DFT-PBEsol run on RhSi (P213), Rh randomly substituted for Si, defect-to-lattice-site ratio 6.2:100, corresponding to 12% of the silicon positions finished: typical Si–Si nearest-neighbor distance = 2.84 angstrom, typical separation of Si from its nearest Rh neighbour = 2.41 angstrom, typical Rh–Rh nearest-neighbor distance = 2.69 angstrom
r2SCAN-D4//ωB97X-D3(BJ) run on reaction RuF2(OH)(g) → RuF2(g) + OH(g) (remark: not checked against measurements) finished: BDE(0 K) = 2.67 eV